[LDA] InB3Sb4 (space group No. 160): DOS within ~0.2 eV of E_F = 0.301 states/eV per atom
[PBE] LaFeSi (space group P4/nmm): DOS within ~0.2 eV of E_F = 0.948 states/eV per atom
[PBE] Ni2Cu3 (space group No. 12), +2% biaxial strain in the (001) plane (remark: doubtful): DOS within ~0.2 eV of E_F = 0.777 states/eV per atom
[LDA] HfTi3Si2Ge2 (space group No. 6), +2% uniaxial strain along [100], other dimensions held: DOS within ~0.2 eV of E_F = 0.301 states/eV per atom
[vdW-DF-C09] TaNb2B2 (space group No. 127), +3% biaxial strain in the (001) plane: DOS within ~0.2 eV of E_F = 0.322 states/eV per atom
[PBEsol] Sr3Al2Sn2 (space group Immm), +1.5% biaxial strain in the (001) plane: DOS within ~0.2 eV of E_F = 0.322 states/eV per atom, strain-induced change in total energy = 3.596 meV/atom, ⟨σ_∥⟩ (tension positive) = 1.225 GPa
[WC] HfMoSe2Te2, 2D sheet: DOS within ~0.2 eV of E_F = 0.619 states/eV per atom
[RPBE] Mo (molybdenum) (space group No. 229): DOS within ~0.2 eV of E_F = 0.622 states/eV per atom, average v_F = 8.034 10⁵ m/s
[PBE] ZrTa (space group No. 65): DOS within ~0.2 eV of E_F = 1.614 states/eV per atom, average v_F = 4.404 10⁵ m/s
[revTPSS] Bi2O3 (bismuth sesquioxide) (space group No. 132): DOS within ~0.2 eV of E_F = 0.059 states/eV per atom
[WC] Pd3Cu (space group No. 65), on the lattice of Ni3Cu: DOS within ~0.2 eV of E_F = 0.761 states/eV per atom
[r²SCAN+D3(BJ)] TlNbSe2Te2 (space group No. 187): DOS within ~0.2 eV of E_F = 1.091 states/eV per atom
[WC] CaZn5 (space group P6/mmm): DOS within ~0.2 eV of E_F = 0.318 states/eV per atom
[PBEsol] rock-salt LaAs (space group Fm-3m), -3.6% biaxial strain in the (001) plane, other dimensions held (remark: doubtful): DOS within ~0.2 eV of E_F = 0.127 states/eV per atom
[PBE] BaCaGa2Bi2 (space group No. 10), -1.2% uniaxial strain along [100]: DOS within ~0.2 eV of E_F = 0.347 states/eV per atom
[PBEsol] NiY2O4 (space group No. 139): DOS within ~0.2 eV of E_F = 0.230 states/eV per atom, spin polarization near E_F = -59.91 %, max. atomic spin moment m_s = 0.391 Bohr magnetons